Calculated properties

formula; system; functional; remark; ⁷¹Ga NMR quadrupolar coupling parameter C_Q [MHz]
amorphous InGaO_x (In/Ga = 1/2); Ga atom (bonded to 5 O at 1.85 to 2.18 Å), quenched, defect-free, sample ID 8; HSE06 on r2SCAN geometries; "such values missed their lab check; a learned potential made the glass"; 25.1